First-principles data

Task: estimate the HISS result for a GeO<sub>2</sub> layer on a Ge(111) substrate (int. 1) (remark: one small model of the interface; the same calculation in HSE06 missed its lab check).
Answer: ΔE<sub>V</sub> = E<sub>V</sub>(Ge) − E<sub>V</sub>(a-GeO<sub>2</sub>) 3.80 eV and conduction band offset, E<sub>C</sub>(a-GeO<sub>2</sub>) − E<sub>C</sub>(Ge) 1.56 eV

Task: estimate the optB86b-vdW result for the 2D heterojunction of monolayer MoSe<sub>2</sub> and polar α-In<sub>2</sub>Se<sub>3</sub>-structured monolayer In<sub>2</sub>S<sub>3</sub> (MoSe<sub>2</sub> (2×2) rotated 30° on the four-coordinate face of the polar monolayer (√3×√3), the latter strained to match and polarized toward the interface) (remark: not checked against measurements).
Answer: valence-band offset ΔE<sub>v</sub> (MoSe<sub>2</sub> minus polar layer) 0.073 eV, valence band maximum of MoSe<sub>2</sub> relative to the vacuum level below the polar layer -6.967 eV, energy of the MoSe<sub>2</sub> conduction band minimum minus that of the polar layer 0.297 eV and MoSe<sub>2</sub> CBM referenced to the vacuum level on the polar-layer side -5.432 eV

Q: What does r²SCAN give for a stack of SiO2 on the polar faces of GaN (interface 1 of the stack, GaN (0001) (gallium face) to SiO<sub>2</sub>) (remark: one small model of the interface; the same calculation in HSE06 missed its lab check)?
A: The VBO, GaN relative to a-SiO<sub>2</sub>, E<sub>v</sub>(GaN) − E<sub>v</sub>(a-SiO<sub>2</sub>) is 0.76 eV and the CB offset for electrons in GaN at the barrier of amorphous SiO<sub>2</sub>, E<sub>C</sub>(a-SiO<sub>2</sub>) − E<sub>C</sub>(GaN) is 3.24 eV.

Q: What does TASK give for coherently strained Al<sub>0.5</sub>Ga<sub>0.5</sub>N on GaN(0001) (interface 2 of the stack, GaN (000-1) (nitrogen face) to Al<sub>0.5</sub>Ga<sub>0.5</sub>N) (remark: the alloy is an ordered stand-in; the same calculation in HSE06 missed its lab check)?
A: The valence band offset (VBM of GaN less that of Al0.5Ga0.5N) is 0.36 eV.

Task: estimate the r²SCAN result for an a-Al<sub>2</sub>O<sub>3</sub>/a-SiO<sub>2</sub> heterojunction (int. 1) (remark: one small model of the interface; the same calculation in HSE06 missed its lab check).
Answer: valence band discontinuity, E<sub>v</sub> of amorphous Al<sub>2</sub>O<sub>3</sub> minus E<sub>v</sub> of amorphous SiO<sub>2</sub> 0.52 eV and conduction band offset, E<sub>C</sub>(a-SiO<sub>2</sub>) − E<sub>C</sub>(a-Al<sub>2</sub>O<sub>3</sub>) 1.47 eV

Q: What does HSE06+D3(BJ) give for a stack of amorphous HfO2 on monolayer WSe2 (int. 2) (remark: one small model of the interface; this method missed its lab check)?
A: The valence band offset (VBM of monolayer WSe2 less that of amorphous HfO2) is 2.28 eV and the conduction band offset (CBM of amorphous HfO2 less that of monolayer WSe2) is 1.52 eV.

Q: What does r²SCAN give for a stack of amorphous Y2O3 on amorphous SiO2 (interface 2) (remark: one small model of the interface; the same calculation in HSE06 missed its lab check)?
A: The valence band discontinuity, E<sub>v</sub> of amorphous Y<sub>2</sub>O<sub>3</sub> minus E<sub>v</sub> of amorphous SiO<sub>2</sub> is 1.75 eV and the conduction band offset, E<sub>C</sub>(a-SiO<sub>2</sub>) − E<sub>C</sub>(a-Y<sub>2</sub>O<sub>3</sub>) is 0.42 eV.

Q: What does TASK give for a stack of SiO2 on Si(001) (interface 2) (remark: one small model of the interface; the same calculation in HSE06 missed its lab check)?
A: The ΔE<sub>V</sub> = E<sub>V</sub>(Si) − E<sub>V</sub>(a-SiO<sub>2</sub>) is 3.66 eV and the conduction band offset, E<sub>C</sub>(a-SiO<sub>2</sub>) − E<sub>C</sub>(Si) is 3.84 eV.